| crystal | symmetry | functional | remark | result |
|---|---|---|---|---|
| monoclinic Sn$_{2}$Pb$_{3}$HgTe$_{6}$ | #12 | optB86b-vdW | doubtful: it includes the strain energy of another functional's geometry | formation enthalpy -0.29 eV per atom |
| rhombohedral NbS$_{2}$H | #160 | HSE06+D3(BJ) | - | computed energy gap 2.22 eV |